r2SCAN run on CaCu2SnSe4 (#82) finished: enthalpy of formation = -0.7 eV/atom
r2SCAN run on Ba3Hf5O13 (#51) finished: ρ_calc = 8.36 g/cc, E_coh = 7.21 eV/atom
r2SCAN run on CoSi4 (I4/mmm), (101) surface, no spin finished: WF = 4.8 eV
derived from HSE06, and from the study of doping limits (r2SCAN, against HSE06's band edges) run on HgSc2HfS6 (#74) finished: energy span from the hole-doping limit to the electron-doping limit = 0.41 eV
HSE06 run on Th2CdZnAs2N2 (#160) finished: calculated energy band gap = 1.2 eV
r2SCAN+rVV10 run on Ba4AsTe2Br (#65) finished: enthalpy of formation = -2.0 eV/atom
r2SCAN+rVV10 run on Ag2HgGeTe3S (#8) finished: enthalpy of formation = -0.1 eV/atom
r2SCAN run on HgTiS2 (#166) finished: net spin moment = 0.0 μ_B/atom